Computed values

compound, space group, case, functional, total magnetic moment per cell [μ_B], largest local magnetic moment (spin contribution) [μ_B]
V4O9Br, No. 8, middle dopant pair, PBEsol, 2, 0.477